DFT results

r2SCAN+rVV10 gives LiHgVO4 in P-421m a shear modulus G of 23 GPa and a Young's modulus (Y) of 61 GPa.

r2SCAN, for the best-conducting or the mean polarisation gives Sc4PtGe3 in Pmm2 (remark: above a zero of ε1 at 0.64 eV that is too damped to count) a lowest plasmon resonance energy (max-conductivity or avg. polarization) of 15.43 eV.

r2SCAN predicts that Au5Sn4Sb (gold tin antimonide) in R-3m, rhombohedral has an E_f of -0.1 eV atom⁻¹.

r2SCAN gives the (20-1) surface plane of Cr5Se8 (chromium selenide) in C2/m, monoclinic a workfunction of 5.1 eV.